Pt2Te3 (R-3m) / SCAN / D(E) averaged from about 0.2 eV below to about 0.2 eV above EF 0.246 states/eV per atom